Ni$_{55}$Mo$_{45}$ glass / r2SCAN meta-GGA (remark: a learned potential made the glass; not converged) / thermopower at 300 K 1.3 uV/K
amorphous Ge$_{22}$Se$_{66}$S$_{7}$Te$_{5}$ / r2SCAN meta-GGA (remark: a learned potential made the glass) / ε$_{s}$ 8.154
amorphous Si$_{0.69}$Mg$_{0.23}$B$_{0.08}$O$_{1.603}$N$_{0.084}$ / r2SCAN+rVV10 (remark: a learned potential made the glass; this method failed its lab check; its conductivities tend to be low) / Allen-Feldman thermal conductivity at 100 K 0.442 W/(m K) / Allen-Feldman thermal conductivity at 150 K 0.630 W/(m K) / Allen-Feldman thermal conductivity at 200 K 0.762 W/(m K) / Allen-Feldman thermal conductivity at 250 K 0.855 W/(m K) / Allen-Feldman thermal conductivity at 400 K 1.02 W/(m K) / Allen-Feldman thermal conductivity at 500 K 1.08 W/(m K)
amorphous 69.5Ta$_{2}$O$_{5}$-30.5SiO$_{2}$ (mol%) / r2SCAN+rVV10 (remark: a learned potential made the glass) / specific heat capacity in the harmonic approximation at 500 K 0.381 kJ/(kg K) / specific heat capacity in the harmonic approximation at 600 K 0.397 kJ/(kg K)